| crystal | symmetry | system | theory | remark | result |
|---|---|---|---|---|---|
| Sc2 Y1 | P-3m1 | - | BEEF-vdW | - | D(E) averaged from about 0.4 eV below to about 0.4 eV above E_F 1.794 states/eV per atom |
| Sn1 Ti1 Zr1 | P31m | neutral vacant titanium site (VTi), 27-atom host supercell | DFT (PBEsol) | - | D(E) averaged from about 0.4 eV below to about 0.4 eV above E_F 0.935 states/eV per atom |
| Zr4InN2 | Cmcm | neutral Zr vacancy (3-fold site), 28-atom cell | DFT (PBEsol) | doubtful: it relaxed to a cell whose proportions differ from the given one's by over 8% | D(E) averaged from about 0.4 eV below to about 0.4 eV above E_F 0.416 states/eV per atom |
| La6PtZn5 | C2/m | neutral Zn vacancy (next to 8 La, 2 Pt and 4 Zn), 36-atom cell | hybrid DFT (HSE06) | - | D(E) averaged from about 0.4 eV below to about 0.4 eV above E_F 0.698 states/eV per atom |
| Ca5 Ge3 O1 | Fmmm | cobalt on the germanium site (CoGe) (8-fold site), sublattice concentration 1/12 | hybrid DFT (HSE06) | - | D(E) averaged from about 0.4 eV below to about 0.4 eV above E_F 0.313 states/eV per atom; spin polarization near the Fermi level 8.38 %; net μ_spin per cell 1.306 μB; maximum site-projected spin moment 2.043 μB |
| Rh5 Ru7 | P-6m2 | gold on the rhodium site (AuRh) (next to 9 Rh and 3 Ru), doped with 20% gold | M11-L | - | D(E) averaged from about 0.4 eV below to about 0.4 eV above E_F 1.082 states/eV per atom |
| Nb6Si3S3TeSe2 | P31m | - | rev-vdW-DF2 | - | D(E) averaged from about 0.4 eV below to about 0.4 eV above E_F 0.446 states/eV per atom; excess enthalpy over a mechanical mixture of P3m1 Nb2SiSTe and P3m1 Nb2SiSSe 0.062 meV per atom |
| Au4Ag | I4/mmm | - | r2SCAN+SOC | - | D(E) averaged from about 0.4 eV below to about 0.4 eV above E_F 0.253 states/eV per atom |
| V6IrRh | Pm-3 | - | LAK | - | D(E) averaged from about 0.4 eV below to about 0.4 eV above E_F 0.724 states/eV per atom |
| Cr5 Cu1 Se8 | I-4m2 | - | hybrid DFT (HSE06) | - | D(E) averaged from about 0.4 eV below to about 0.4 eV above E_F 0.175 states/eV per atom; spin polarization near the Fermi level 71.17 %; maximum site-projected spin moment 3.501 μB |
| B20 PtAl | P213 | Si substituting for Pt, 12.5% Si | DFT (LDA) | - | D(E) averaged from about 0.4 eV below to about 0.4 eV above E_F 0.267 states/eV per atom |
| Au2 Pt1 Zn1 | P4/mmm | - | DFT (LDA) | - | D(E) averaged from about 0.4 eV below to about 0.4 eV above E_F 0.192 states/eV per atom |